Simulation summary

When a (0001) film of Ta2Nb5 (about 13 Å thick ({111} on the underlying cubic axes), with V for the outermost Ta) is calculated with HISS (remark: doubtful: the result may owe much to the strain of another method's geometry), the density of states within about 0.2 eV of the Fermi level is 0.754 states/eV per atom, the spin polarisation near the Fermi level is 11.59 % and the largest spin moment on one atom is 2.308 μB.

We ran vdW-DF-C09 on a (100)-oriented AlAg surface [#12] (12.2 Å thick film) and found that its density of states within about 0.2 eV of the Fermi level is 0.377 states/eV per atom.

We ran HISS on a (110)-oriented Pd4Te surface [#114] (11.4 Å thick film) and found that its density of states within about 0.2 eV of the Fermi level is 0.550 states/eV per atom.

When a (110)-oriented CoIrMo2 surface [#123] (5.7 Å thick film) is calculated with hybrid DFT (HSE06), the density of states within about 0.2 eV of the Fermi level is 0.831 states/eV per atom.

We ran hybrid DFT (HSE06) on the (110) surface of Sc4HfRu [P4/mmm] (6.8 Å film) and found that its density of states within about 0.2 eV of the Fermi level is 1.088 states/eV per atom.

When an isolated sheet of TaZr3Se8 [#12] (1 ML) is calculated with HSE06+D3(BJ), the density of states within about 0.2 eV of the Fermi level is 0.251 states/eV per atom.

We ran SG4 on a (100)-oriented SnSc2O2 surface [#139] (5.3 Å thick film) and found that its density of states within about 0.2 eV of the Fermi level is 0.400 states/eV per atom.

When the (010) surface of Sr3ZnIn [Cmcm] (10.8 Å film) is calculated with DFT (r2SCAN), the density of states within about 0.2 eV of the Fermi level is 0.699 states/eV per atom.

We ran DFT (r2SCAN) on a (111)-oriented In2Rh surface [#225] (7.2 Å thick film) and found that its density of states within about 0.2 eV of the Fermi level is 0.610 states/eV per atom.

When a (110)-oriented CeSi2 surface [#141] (5.7 Å thick film) is calculated with hybrid DFT (HSE06), the density of states within about 0.2 eV of the Fermi level is 0.585 states/eV per atom.

When Zn2AuLa3 [#123] is calculated with hybrid DFT (HSE06), the density of states within about 0.2 eV of the Fermi level is 0.677 states/eV per atom.

We ran HISS on NiRhMo2 [#47] and found that its density of states within about 0.2 eV of the Fermi level is 0.451 states/eV per atom and its mean Fermi velocity is 5.343 10⁵ m/s.

We ran DFT (PBEsol) on a (010) thin film of Ni2PdP (thickness: approx. 8 Å, indexing: ordered cell, substitution: Pt for outermost Pd) and found that its density of states within about 0.2 eV of the Fermi level is 0.637 states/eV per atom.

When WNbGe2Si2 [#12] is calculated with DFT (PBEsol), the density of states within about 0.2 eV of the Fermi level is 0.260 states/eV per atom.

When a (110)-oriented Ru2TiSi surface [#225] (6.3 Å thick film) is calculated with DFT (PBEsol), the density of states within about 0.2 eV of the Fermi level is 0.652 states/eV per atom.

When a (001)-oriented Ir2Si surface [#62] (3.8 Å thick film) is calculated with DFT (PBEsol), the density of states within about 0.2 eV of the Fermi level is 1.207 states/eV per atom.

When the (001) surface of YbPtGe [Pnma] (3.7 Å film) is calculated with DFT (r2SCAN) (remark: doubtful), the density of states within about 0.2 eV of the Fermi level is 3.184 states/eV per atom.

We ran BEEF-vdW on a (10-11)-oriented Fe2O3 surface [#167] (7.8 Å thick film) and found that its density of states within about 0.2 eV of the Fermi level is 0.526 states/eV per atom, its spin polarisation near the Fermi level is -66.69 % and its largest spin moment on one atom is 2.659 μB.

We ran DFT (PBEsol) on Mo2W3Nb3 [#71] and found that its density of states within about 0.2 eV of the Fermi level is 0.480 states/eV per atom, its shear modulus (Hill average) is 106.6 GPa, its Young's modulus (Hill average) is 281.2 GPa, its Poisson's ratio (Hill average) is 0.320, its longitudinal speed of sound in a polycrystal is 5.532 km/s and its transverse speed of sound in a polycrystal is 2.848 km/s.

We ran DFT (PBEsol) on a (001)-oriented AlW5Ta6 surface [#71] (13.6 Å thick film) and found that its density of states within about 0.2 eV of the Fermi level is 0.747 states/eV per atom.

When a (101)-oriented AgHfGe2 surface [#129] (10.7 Å thick film) is calculated with DFT (PBEsol), the density of states within about 0.2 eV of the Fermi level is 0.572 states/eV per atom.

We ran DFT (PBEsol) on a (11-20)-oriented GaIn4Te3Se2 surface [#166] (6.3 Å thick film) and found that its density of states within about 0.2 eV of the Fermi level is 0.264 states/eV per atom.

We ran DFT (r2SCAN) on Zr3Co2PdAl3 [P-62m] and found that its density of states within about 0.2 eV of the Fermi level is 0.508 states/eV per atom.

We ran DFT (PBEsol) on a (11-20)-oriented Ga2Y2Se surface [#166] (6.1 Å thick film) and found that its density of states within about 0.2 eV of the Fermi level is 0.684 states/eV per atom.